DFT results

## cubic diamond (carbon), S_C–O_C pair, charge +1, spin 1/2, about Cs symmetry, nucleus: C with 4 C at 1.50 to 1.56 Å, 1.5 Å from the atom with the most spin
HSE06 results
A_iso(¹³C): -18.3 MHz
dipolar ¹³C hyperfine coupling constant T (A∥ = a_iso + 2T): 0.77 MHz
spin-up minus spin-down electron count in the atom's Voronoi cell: -0.008 electrons
local s-channel spin population (PAW-sphere projection): -0.003 electrons
p-orbital spin population in the atom's PAW sphere: -0.016 electrons